Calculated properties

- alpha-quartz GeO2 (P3121), Mg on Ge's site, net spin 1 μB at charge +1 and 0 μB at charge 0: hybrid DFT (HSE06) (remark: it has rearranged away from the named sites; the same atoms are lower as another defect; such barriers missed their lab check, and real ones can be far lower) classical electron trapping barrier from configuration-coordinate potential energy curves, defect charge +1 before capture 1.14 eV, Marcus barrier for electron capture in charge state +1 1.41 eV
- wurtzite AlN (P6_3mc), Fe_Al center, total spin moment of 5 μB in the 0 charge state and 4 μB in the -1 charge state: DFT (r2SCAN) (remark: such barriers missed their lab check, and real ones can be far lower) classical electron trapping barrier from configuration-coordinate potential energy curves, defect charge 0 before capture 0.64 eV, Marcus barrier for electron capture in charge state 0 0.56 eV, non-radiative hole-capture barrier by Marcus theory, starting from charge state -1 2.44 eV
- α-Al2O3, Cl_O center, total spin moment of 1 μB in the 0 charge state and 0 μB in the -1 charge state: HISS (remark: one charge is never the lowest (negative U); such barriers missed their lab check, and real ones can be far lower) classical electron trapping barrier from configuration-coordinate potential energy curves, defect charge 0 before capture 0.05 eV, Marcus barrier for electron capture in charge state 0 0.04 eV
- ZB GaAs, Sb_Ga center, total spin moment of 0 μB in the +2 charge state and 1 μB in the +1 charge state: hybrid DFT (HSE06) (remark: from an extrapolated curve; such barriers missed their lab check, and real ones can be far lower) classical electron trapping barrier from configuration-coordinate potential energy curves, defect charge +2 before capture 0.26 eV
- rutile SnO2, Co_Sn center, total spin moment of 2 μB in the +1 charge state and 1 μB in the 0 charge state: DFT (r2SCAN) (remark: the spin is unsure; one charge would lose its carrier to a band; such barriers missed their lab check, and real ones can be far lower) classical electron trapping barrier from configuration-coordinate potential energy curves, defect charge +1 before capture 0.69 eV, hole capture barrier E_b (classical, CCD, initial charge state q = 0) 0.16 eV
- α-GaN, Ca_Ga–P_N complex, total spin moment of 1 μB in the 0 charge state and 0 μB in the -1 charge state: hybrid DFT (HSE06) (remark: the pair isn't bound at some charges; from an extrapolated curve; such barriers missed their lab check, and real ones can be far lower) hole capture barrier E_b (classical, CCD, initial charge state q = -1) 0.20 eV
- monoclinic InGaZnO4 (P2/m), N_O–Sn_In complex, ordered cations, In site: 6 O, ⟨d⟩ = 2.19 Å, O site: 1 Ga + 3 In, ⟨d⟩ = 2.15 Å, M = 1 μB (q = +3) and 2 μB (q = +2), metastable state for q = +2: DFT (r2SCAN) (remark: it has rearranged away from the named sites; one charge is never the lowest (negative U); the pair isn't bound at some charges; one vibration describes it poorly; such barriers missed their lab check, and real ones can be far lower) hole capture barrier E_b (classical, CCD, initial charge state q = +2) 0.08 eV
- m-HfO2, Sr_Hf–Vac_O complex, O site in a shell of 3 Hf, mean radius 2.08 Å, charge states -1 and -2 with net moments of 1 μB and 0 μB respectively: hybrid DFT (HSE06) (remark: such barriers missed their lab check, and real ones can be far lower) classical electron trapping barrier from configuration-coordinate potential energy curves, defect charge -1 before capture 0.01 eV, Marcus barrier for electron capture in charge state -1 0.01 eV